Calculated properties

When an O atom (bonded to 2 In, 1 Ga and 1 Zn; 2.84 Å from the defect) at an O vacancy (charge 0; the missing O was bonded to 2 Ga and 1 Zn; nearest metals Zn at 1.5 Å, Ga at 1.5 Å, Ga at 2.6 Å, In at 3.3 Å and In at 3.8 Å) in amorphous InGaZnO4 of low density (5.24 g/cm³) is calculated with r2SCAN (remark: not checked against measurements; a learned potential made the glass; includes a lasting rearrangement of the glass; with the core hole its sign may differ), the initial-state O 1s binding-energy shift (relative to its element's mean in the defect-free film) is 0.25 eV and the initial-state O 1s binding-energy shift (relative to the same atom without the defect) is -0.34 eV.